According to r2SCAN on HSE06 geometries, Sn on Si's site next to interstitial Si in diamond cubic Si (Fd-3m) (charge +1, spin 1/2, about Cs symmetry, nucleus: Si with 4 Si at 2.35 to 2.36 Å, 4.5 Å from the atom with the most spin, mean of 2 alike) (remark: this charge is never the stable one) has a Voronoi spin population of the atom of 0.026 electrons.

At the DD-PBE0 on HSE06 geometries level, As on Si's site next to a vacancy of Si in 4H-SiC (P63mc) (4H polytype, charge -2, spin 1/2, on the quasi-cubic site of Si and the quasi-cubic site of Si, about C1 symmetry, nucleus: Si with 4 C at 1.83 to 1.90 Å, 1.83 Å from the atom with the most spin) shows a Voronoi spin population of the atom of 0.007 electrons.